Simulation summary

| crystal | space group | case | functional | result |
|---|---|---|---|---|
| CNTa2 | P4/nmm | ε_biax = +3% in the (100) plane, all other strains zero | GGA-PBE | average DOS within approximately ±0.2 eV of the Fermi level 0.403 states/eV per atom; elastic strain energy 40.54 meV per atom; ⟨σ_∥⟩ (tension positive) 18.36 GPa |
| ordered Na0.25Rb0.75H | C2 | - | GGA-PBE | conduction-band effective mass 0.52 m0 |